CoRu2Al3 (space group P-3m1) by r²SCAN -> energy relative to the composition-weighted average of RuAl and CoAl in their Pm-3m forms -6.156 meV per atom
Co2RuAl3 (space group P-3m1) by PW91 (remark: doubtful: it includes the strain energy of another functional's geometry) -> energy relative to the composition-weighted average of RuAl and CoAl in their Pm-3m forms -16.70 meV per atom